We ran r2SCAN on Mo on Ru's site at the I1 stacking fault on (0001) in Ru (space group P63/mmc) (remark: this method missed its lab check; the reference site may not be converged) and found that its Δγ per 1% of sites (dilute random solution estimate) is -2.5 mJ/m².

We ran r2SCAN on Al₃Li(111) (L1_2, Cu3Au prototype) with one H* adsorbate per cell (slab supercell with a 111 Å² surface area per side) and found that its average interfacial Al-H bond length (added atoms to substrate) is 1.83 Å and its average interfacial Li-H bond length (added atoms to substrate) is 1.89 Å.

When a Si dangling bond (backed by three Si, a model of the Pb1 centre) near the interface of Si₄O₅N₂/Si(001) (1.0 Å into the Si from interface 2, total charge -1, reaction: Si-H + H in a bond of the channel → bare Si + H2) is calculated with r2SCAN (remark: one path at one site in one model; the bonds that change differ from those named; the same calculation in HSE06 missed its lab check), the energy of the initial state relative to the neutral dangling bond alone, H2 in the gas and an electron at the conduction edge of Si is -0.34 eV, the energy of the transition state relative to the neutral dangling bond alone, H2 in the gas and an electron at the conduction edge of Si is 0.97 eV and the energy of the final state relative to the neutral dangling bond alone, H2 in the gas and an electron at the conduction edge of Si is 0.52 eV.

When a Hf atom (in C2H7HfNO; bonded to O and N, and to 3 O of the surface) of the adsorbed product of the step (O)2Hf(NMe2)2* + H2O → (O)2Hf(NMe2)(OH)* + HNMe2 (earlier: Hf(NMe2)4 binds at O-H and loses NMe2 as HNMe2, then the grafted group loses NMe2 as HNMe2 to another O-H) on hydroxylated monoclinic HfO2(-111), with 2.3 terminal OH and 2.3 bridging OH per nm² (coverage 0.76 per nm²) is calculated with r²SCAN on r²SCAN+rVV10 geometries (remark: the product may have lower forms), the net Bader charge of the hafnium atom in the ground state is 2.51 e, the Hf Bader charge (core-hole state, incl. hole charge) is 2.63 e and the adsorbate's uptake of Bader electrons in response to core ionisation (overstates the charge transfer) is 0.53.

When interstitial N at the Si-terminated CoSi₂(111) ∥ Ta-terminated WC-prototype TaN(0001) coincidence interface (0.86 nm² of interface per solute atom, surface cell ratio 7:12, relative rotation 10.9°, residual TaN strain -2.2% / -2.2%) is calculated with PBEsol (remark: not checked against measurements; an idealized interface, with no sites tried inside the TaN), the segregation energy at the most stable site, relative to an interstitial site in bulk CoSi₂ (negative = favourable) is -2.54 eV.

When a W-for-Al substitution (W_Al) in AlAs is calculated with HSE06 (remark: spin-orbit coupling matters here, and is left out; less sure for a partly filled d or f shell), the (0/+1) CTL above the VBM is 1.34 eV, the (0/+1) CTL below the CBM is 0.75 eV, the (−1/0) CTL above the VBM is 1.92 eV and the (−1/0) CTL below the CBM is 0.17 eV.

When an O atom (in Cl3MoO; bonded to Mo) of the adsorbed product of the step MoOCl4 → MoOCl3* + Cl* on clean Mo(110) surface (θ = 0.89 nm⁻²) is calculated with r²SCAN on r²SCAN+rVV10 geometries (remark: the product may have lower forms), the net Bader charge of the oxygen atom in the ground state is -0.80 e, the O Bader charge (core-hole state, incl. hole charge) is -0.61 e and the adsorbate's uptake of Bader electrons in response to core ionisation (overstates the charge transfer) is 0.98.

When F at an interstitial site (Fᵢ) in InP (charge -1, defect conc. 1E20 cm-3, w/o free-carrier scattering) is calculated with PBEsol (partly with r²SCAN force constants) + T-matrix and Boltzmann transport (remark: the same calculation in r2SCAN missed its lab check on dopants that give free carriers; the defect's scattering is probably a little low), the average rate of phonon scattering by defects at 0.5 THz from bond-stiffness changes alone is 0.044 ns⁻¹, the average rate of phonon scattering by defects at 1 THz from bond-stiffness changes alone is 1.1 ns⁻¹, the average rate of phonon scattering by defects at 1.5 THz from bond-stiffness changes alone is 14 ns⁻¹, the average rate of phonon scattering by defects at 2 THz from bond-stiffness changes alone is 27 ns⁻¹ and the average rate of phonon scattering by defects at 3 THz from bond-stiffness changes alone is 22 ns⁻¹.

When O at the coherent interface of Ir(111) with Ru(0001) (substituting for Ir on the interface plane, one solute atom per 0.77 nm², matched at 1:1 surface cells, rotated by 0°, Ru strained by 0.5% and 0.5%) is calculated with r2SCAN (remark: not checked against measurements; an idealized interface, with no sites tried inside the Ru; the solute relaxes over 1 Å off that site), the energy of the segregated solute minus that of the solute on a substitutional site in bulk Ir is -0.71 eV.

We ran optB88-vdW//rev-vdW-DF2 on an adlayer of ScCp on Sc/Si-terminated ScSi(010) (axes c < a < b) (simulation cell of 1.16 nm² in the surface plane) (remark: not checked against measurements; lies above a mixture of thinner and denser layers in rev-vdW-DF2) and found that its ΔEf per adsorbate at 1.7 nm^-2 vs. Sc(s), CH₄(g), H₂(g), mean is 3.95 eV and its ΔEf per adsorbate at 2.6 nm^-2 vs. Sc(s), CH₄(g), H₂(g), mean is 3.82 eV.

We ran rev-vdW-DF2 on the decomposition of adsorbed cyclo[CH(SiCl)CHCHCHCH] to adsorbed cyclo[CH(Si)CHCHCHCH] and adsorbed Cl on Si-terminated RhSi(011) (MnP structure type, cell axes b < a < c) and found that its r(Cl···Si) of the scissile bond in the transition structure is 2.76 Å, its ν‡ (magnitude of the imaginary frequency, fixed slab) is 36 cm^-1, its net adsorbate charge at the transition state from Bader analysis is -1.10 e and its ΔZPE‡ (forward) is -0.02 eV.

When the gas-phase dissociative electron attachment e⁻ + CH3CF2 → CH3CF⁻ + F (parent molecule: 1,1-difluoroethyl radical) is calculated with r²SCAN-D4//ωB97X-D3(BJ) (remark: not checked against measurements), the thermochemical threshold at 0 K is 4.48 eV.

We ran r²SCAN+rVV10 on one H2O molecule in amorphous Al2O3 (at one cell's lowest site, centred 1.59 Å from the nearest atom of the undisturbed glass, closest contact H to O 1.64 Å) (remark: not checked against measurements; a learned potential made the glass; bonds of the glass change; for the intact gas, which may also react with the glass) and found that its incorporation energy relative to the isolated gas species (negative if bound) is -1.22 eV and its ZPE term in the dissolution energy is 0.13 eV.

When an In atom (bonded to 6 O; 3.96 Å from the defect) at an O vacancy (charge 0; the missing O was bonded to 1 In and 2 Ga; nearest metals Ga at 1.6 Å, Ga at 1.8 Å, In at 2.2 Å, Ga at 3.2 Å and Ga at 3.5 Å) in non-crystalline In-Ga oxide of metal composition In:Ga = 1:2 is calculated with r2SCAN (remark: such values missed their lab check, which had only other elements; a learned potential made the glass), the QCC C_Q for In-115 is -327 MHz and the EFG asymmetry parameter η is 0.54.

We ran r²SCAN+rVV10 on the reaction [C2H5O]* + Hf(NMe2)4 → NMe2* + [C2H5O]Hf(NMe2)3 (Hf(NMe2)4 = tetrakis(dimethylamido)hafnium) at a full inhibitor layer of ethanol (bound by EtOH + OH* → C2H5O* + H2O; 5.6 per nm²) on Cu₂O(100) with 5.6 bridging OH/nm² (model of native copper oxide) (lateral cell area: 1.43 nm²) (remark: not checked against measurements; in the adsorbed product the ligand only bridges to the surface) and found that its reaction energy from the separated reactants to the adsorbed products is 0.96 eV.

When gaseous GeH3Br (name: bromogermane) is calculated with B2GP-PLYP-D3(BJ)//ωB97X-D3(BJ), the vertical ionisation energy (VIE) is 10.51 eV.